Calculated properties

Task: estimate the HSE06 (partly with r²SCAN force constants) + T-matrix and Boltzmann transport result for an iron-on-zinc substitution in IGZO (space group R3m) (ordered approximant, +2 charged defect, 4 unpaired e⁻, excl. free-carrier scattering, directional avg.) (remark: the same calculation in r2SCAN missed its lab check on dopants that give free carriers; the defect's scattering is probably a little low; leaves out scattering by the defect's spin or reorientation; the real, disordered material conducts heat much less well).
Answer: 300 K lattice thermal conductivity at a defect density of 1E17 cm-3 25.4 W m-1 K-1, phononic thermal conductivity at 300 K with 1 × 10¹⁸ defects per cubic centimeter 25.3 W m-1 K-1, phonon contribution to the thermal conductivity at 300 K with 1 × 10¹⁹ defects per cm³ 24.7 W m-1 K-1, phonon thermal conductivity at 300 K and a defect density of 1 × 10²⁰ cm⁻³ 20.7 W m-1 K-1 and lattice part of the thermal conductivity at 300 K with 1 × 10²¹ defects per cm³ 12.1 W m-1 K-1

Task: estimate the PW6B95-D3(BJ)//ωB97X-D3(BJ) result for the gas-phase silylation TaBr5 + SiH2Cl2 → Ta(SiHCl2)Br4 + HBr (remark: not checked against measurements).
Answer: 298 K activation enthalpy for the singlet channel measured from the separated-reactant asymptote 125.9 kJ/mol

Task: estimate the r²SCAN+rVV10//rev-vdW-DF2 result for N2H4* dissociation to NH2NH* + H* on NH/Mo(110) with 12.5 NH species/nm² (supercell area of 1.12 nm²) (remark: not checked against measurements).
Answer: surface reaction energy ΔE, each adsorbate in its own cell -0.53 eV

Task: estimate the r2SCAN result for a regular O atom near the interface of amorphous Al2O3 on β-Ga2O3(-201) (1.0 Å into the amorphous Al2O3 from interface 2, total charge +1, reaction: O-H → H on another O, sought towards the channel's middle) (remark: one path at one site in one model; not checked against measurements).
Answer: energy barrier from the initial state to the transition state 0.80 eV, ETS − EFS 0.50 eV and total-energy change from initial to final state 0.30 eV

Task: estimate the r²SCAN ΔSCF on HSE06 geometries result for an O atom (bonded to 2 Si at 1.62 to 1.66 Å with an angle of 126°; 0.1 Å into the Si from the interface) in a stack of Si(111)–SiO2 interface model 2 (remark: atoms' shifts narrowly missed their lab check; one small model of the interface; includes this model's interface dipole).
Answer: ΔEB(O 1s) referenced to the average line position inside the a-SiO2 layer -1.32 eV

Task: estimate the PBEsol on rescaled r²SCAN geometries result for a self-supporting film (orientation (100), thickness 2.32 nm) of copper (space group Fm-3m) (13-monolayer film, J ∥ [011], 300 K) (remark: not checked against measurements).
Answer: ballistic conductance per width G/W at -0.2 eV relative to the Fermi level 33.7 G₀/nm, ballistic conductance per width G/W at -0.1 eV relative to the Fermi level 34.0 G₀/nm, ballistic conductance per width G/W at +0.1 eV relative to the Fermi level 34.9 G₀/nm and ballistic conductance per width G/W at +0.2 eV relative to the Fermi level 35.7 G₀/nm

Q: What does HSE06 on r²SCAN geometries give for an In atom (bonded to 5 O and 1 H; to 6 O without the defect; 2.19 Å from the defect) at an O vacancy holding one H (charge +1; as H on metal; the missing O was bonded to 4 In; nearest metals In at 2.0 Å, In at 2.3 Å, In at 2.5 Å, In at 2.7 Å and In at 3.6 Å) in amorphous In-Ga-Zn oxide (In:Ga:Zn = 2:1:1) (remark: such values missed their lab check, which had only other elements; a learned potential made the glass)?
A: The QCC C_Q for In-115 is 301 MHz.

Q: What does r2SCAN give for GaN (space group P63mc) (wurtzite structure, in shear on (11-20) along [0001], other stresses relaxed) (remark: past the first instability in r2SCAN)?
A: The change in volume when sheared to 35% strain is -2.2 %, the change in volume when sheared to 36.8% strain is -2.6 %, the change in volume when sheared to 38.5% strain is -3.0 % and the change in volume when sheared to 39.4% strain is -3.4 %.

Q: What does ωB97M-V//ωB97X-D3(BJ) give for the gas-phase ion-pair formation e⁻ + GaMe(SMe) → GaMe⁺ + SMe⁻ + e⁻ (remark: not checked against measurements)?
A: The 0 K thermochemical threshold energy is 7.76 eV.

Task: estimate the r²SCAN+rVV10//rev-vdW-DF2 result for Ta(HCl)NCl adsorbed on N-terminated ε-TaN(10-11) (remark: the same calculation in rev-vdW-DF2 missed its lab check; some starts fell apart, so it may be short-lived).
Answer: formation energy ΔEf with respect to solid tantalum and gaseous HCl, NH3 and H2 -3.51 eV

Task: estimate the r2SCAN result for a free-standing 0.76 nm thick (111) film of CoSi (space group P213) (12 atomic layers, unlike faces with the top one Co-terminated and cut 0.71 Å above the next Si layer) (remark: magnetic here, unlike the bulk, perhaps spuriously).
Answer: geometry-optimised interlayer separation (layers 1 and 2 from the top) 0.499 angstrom, geometry-optimised interlayer separation (layers 2 and 3 from the top) 0.797 angstrom and geometry-optimised interlayer separation (layers 3 and 4 from the top) 0.850 angstrom

Task: estimate the LAK on r²SCAN geometries result for an In atom (bonded to 5 O at 2.08 to 2.21 Å) in amorphous In-Ga-Zn oxide (In:Ga:Zn = 4:1:1) (defect-free, quenched sample 2) (remark: such values missed their lab check, which had only other elements; a learned potential made the glass; the sign means little, as η is near 1).
Answer: QCC C_Q for In-115 188 MHz

Task: estimate the HSE06 on r²SCAN+rVV10 geometries result for an unsupported 6-cation-layer Hf0.5Zr0.5O2 (100) slab cleaved from the antipolar Pbca phase (pristine surface, alternating planes of hafnium and zirconium, indexed using lattice parameters 10.0, 5.2 and 5.1 Å) (remark: this method missed its lab check; the k-mesh can miss a band edge).
Answer: ionization energy (IE) from the bulk VBM to the mean vacuum level of the two faces 8.59 eV

Task: estimate the rev-vdW-DF2//r²SCAN+rVV10 result for the reaction [C6H17N2Si]* + Ru(tmm)(CO)3 → [C6H17N2Si]Ru(tmm)(CO)2* + CO (Ru(tmm)(CO)3 = tricarbonyl(trimethylenemethane)ruthenium) at a full inhibitor layer of bis(dimethylamino)dimethylsilane (bound by SiMe2(NMe2)2 → SiC6H17N2* + ½ H2; 1.9 per nm²) on bare ruthenium(0001) (surface cell area 1.57 nm²) (remark: not checked against measurements).
Answer: final-state energy with products adsorbed, relative to reactants at infinite separation 0.95 eV and net reaction energy with reactants and products at infinite separation 0.97 eV

Q: What does r²SCAN-D4//PBE0-D3(BJ) give for the gas-phase reaction SiF4 + NH3 → SiF3(NH2) + HF (remark: not checked against measurements; the barrier from the reactants' complex may be much higher)?
A: The enthalpy of activation at 298 K (one step, relative to separated reactants) is 92.1 kJ/mol.

Task: estimate the PBEsol result for Ag at the fcc Rh Σ5 (310)[001] symmetric tilt GB (one segregated atom for every 0.91 nm² of boundary) (remark: only its sign in r2SCAN was checked against measurements).
Answer: solute-induced change in the work of separation per solute atom in the Rice-Wang model, lowest-energy site on either fracture surface (negative = embrittling) -0.98 eV

Task: estimate the CCSD(T)//ωB97X-D3(BJ) result for gaseous Zn(OiPr) (name: isopropoxozinc) (remark: not checked against measurements).
Answer: IE_v 8.17 eV, vertical electron affinity 1.49 eV, AEA 1.73 eV and vertical detachment energy (VDE) of the anion 2.05 eV

Task: estimate the ωB97M-V/SMD//B3LYP-D4 result for borosilicate glass B-O scission by OH⁻ (aqueous, cluster model BF2-OSi(OH)3) (3 additional explicit H₂O, etchant at 1 mol L⁻¹, associative reaction path) (remark: this method missed its lab check; no saddle was found, so a constrained structure stands in for it).
Answer: electronic energy change from the isolated reactants to the first TS (boron–oxygen bond formation and 2 hydrogen transfers) -100.4 kJ/mol and electronic energy of TS2 (B-O bond cleavage) relative to the separated reactants -87.6 kJ/mol

Task: estimate the r2SCAN result for an In atom (with a share of the trapped electrons; neighbours O at 2.13, 2.13 and 2.26 Å; nearest metal In at 2.81 Å; 1.49 Å from the defect) at an O vacancy (charge 0; the missing O was bonded to 3 In; nearest metals In at 1.5 Å, In at 2.1 Å, In at 2.5 Å, Zn at 2.8 Å and Zn at 3.3 Å) in a-In–Ga–Zn–O with cation ratio In:Ga:Zn = 4:2:3 (remark: such values missed their lab check, which had only other elements; a learned potential made the glass).
Answer: QCC C_Q for In-115 268 MHz and ηQ 0.48

Q: What does r²SCAN+rVV10//rev-vdW-DF2 give for splitting of chemisorbed MoOBr3 into adsorbed MoOBr2 and a bromine adatom on Si-terminated Mo3Si(110) (remark: this method puts whole depositions too far uphill)?
A: The surface reaction energy ΔE, each adsorbate in its own cell is -0.21 eV.

Task: estimate the r²SCAN ΔSCF on r²SCAN+rVV10 geometries result for a C atom (in C2HF3O2; bonded to 3 F and C) of reacted CF3COOH (turned into C3H4F3O2 (with CH3 from the slab, on Si)) on α-cristobalite SiO2(101) slab terminated by 2.4 Me3SiO and 2.4 OH groups per nm² of surface (surface coverage 0.61 nm⁻²) (remark: not checked against measurements; one of several forms of this termination; other products may be lower).
Answer: ΔBE(C 1s) vs. C bonded to 3 F and C in CF3COOH(g) -2.03 eV, C 1s chemical shift in the initial-state approximation, referenced to carbon bonded to 3 F and one C in the free CF3COOH molecule -1.06 eV and C 1s final-state shift vs. C with 3 F and one C as nearest neighbors in CF3COOH vapor -0.97 eV

Task: estimate the RPBE result for interstitial H at the coincidence interface of Si-terminated CoSi2(111) with bcc Ta(110) (one solute atom per 1.22 nm², matched at 5:8 surface cells, rotated by 24.7°, Ta strained by 0.5% and -1.5%) (remark: not checked against measurements; an idealized interface, with no sites tried inside the Ta).
Answer: E_seg,min (bulk interstitial reference in CoSi2, negative = bound) -1.15 eV

Task: estimate the ωB97M-V//ωB97X-D3(BJ) result for the gas-phase ion-pair formation e⁻ + VCp → V⁺ + Cp⁻ + e⁻ (remark: not checked against measurements; unsure, as CCSD(T) disagrees).
Answer: 0 K thermochemical threshold energy 8.25 eV

Task: estimate the r2SCAN result for carbon in an interstitial position in monoclinic hafnium dioxide (spin-polarized, total moment 1 μB at charge state -3 and 0 μB at charge state -4, not the lowest-energy structure but a metastable one at charge state -4) (remark: one charge is never the lowest (negative U); the same atoms are lower as another defect; such values missed their lab check).
Answer: relaxation energy in charge state -3, from the equilibrium geometry of charge state -4 1.49 eV, Huang–Rhys factor on the q = -3 potential energy surface, starting from the q = -4 structure 77, ħΩ (charge -3, -3/-4 configuration coordinate) 16 meV, relaxation energy in charge state -4, from the equilibrium geometry of charge state -3 1.19 eV, Huang–Rhys factor on the q = -4 potential energy surface, starting from the q = -3 structure 65 and ħΩ (charge -4, -3/-4 configuration coordinate) 15 meV

Q: What does r2SCAN give for a nitrogen-on-oxygen substitution in B1 magnesia (charge -1, atom: O with 6 Mg at 2.06 to 2.14 Å, 3.0 Å from the defect)?
A: The QTAIM atomic charge of O in the ground state is -1.67 e and the shift in the QTAIM atomic charge of O from its value in the defect-free crystal is 0.00 e.

Q: What does r2SCAN give for wurtzite GaN with Y on 8.33% of the cation sites ((0001) film at +1% biaxial strain, one quasi-random Ga44Y4N48 cell, uniform polarization reversal through the layered hexagonal structure)?
A: The Ps along c (ΔP/2) is 122.5 μC cm⁻².

Q: What does HSE06 give for a defect pair of hydrogen in an interstitial position and a missing silicon atom in 4H-carborundum (4H polytype, charge -2, spin 1/2, on the quasi-cubic site of Si, about C1 symmetry, nucleus: Si with 4 C at 1.83 to 1.90 Å, 1.83 Å from the atom with the most spin, the higher in isotropic coupling's size of 2 such)?
A: The atomic spin population (Voronoi partitioning) is 0.004 electrons, the Ns↑ − Ns↓ in the atom's PAW sphere is -0.004 electrons, the p contribution to the site's PAW-sphere spin magnetisation is -0.009 electrons and the atomic d spin population ρd (PAW sphere) is 0.010 electrons.

Q: What does harmonic transition-state theory on RPBE//rev-vdW-DF2 give for the reaction CoCl2* + SiI3* → CoCl* + SiClI3* on Si-terminated CoSi2(111) (remark: further bonds break past the saddle)?
A: The common logarithm of the rate constant of the forward reaction in s⁻¹ per site, at 200 °C and unit coverages is 1.8, the common logarithm of the rate constant of the forward reaction in s⁻¹ per site, at 300 °C and unit coverages is 3.8, the common logarithm of the rate constant of the forward reaction in s⁻¹ per site, at 400 °C and unit coverages is 5.2 and the log10 of the reverse rate constant in s⁻¹ at 300 °C, per site at unit coverages is 9.0.

Task: estimate the ωB97M-V//ωB97X-D3(BJ) result for the SCl + Cl⁻ channel of DEA to gaseous SCl2 (remark: not checked against measurements).
Answer: 0 K thermochemical threshold energy -0.96 eV

Q: What does PBE0-D3(BJ) give for gaseous Mo(NtBu)2(NEt2)2?
A: The dipole moment is 0.45 D, the highest occupied molecular orbital eigenvalue, ε_HOMO is -5.49 eV, the calculated HOMO-LUMO energy gap is 4.92 eV, the zero-point energy (ZPE) is 1393.6 kJ/mol, the standard molar entropy at 298 K is 772 J/(mol K) and the ω of the strongest IR band (harmonic) is 1276 cm^-1.

Q: What does r²SCAN-D4/SMD//B3LYP-D4 give for the aqueous reaction H2O2 + H8Si4 (SMILES [SiH2]1[SiH2][SiH2][SiH2]1) → H2O + H8OSi4 (SMILES O1[SiH2][SiH2][SiH2][SiH2]1) (1 M undissociated species in pure water, implicit solvent only) (remark: checked against only a few measurements)?
A: The free-energy change ΔG from reactants to products at 25 °C is -507.1 kJ/mol.

Q: What does PBEsol give for the band of the Si-Cl stretch of Cl bonded to Si (mixed with the motion of the slab's own bonds; one mode per cell) at the reacting site after the step O-H* + SiH2Cl2 → O-SiH2Cl* + HCl on hydroxylated (0001) surface of α-Al2O3 at a bridging OH coverage of 15.3 nm⁻² (1.4 nm² surface cell) (remark: not checked against measurements; the product may have lower forms; less sure, as it couples to atoms that were held)?
A: The IIR per cell (E ⊥ surface) is 15 km/mol.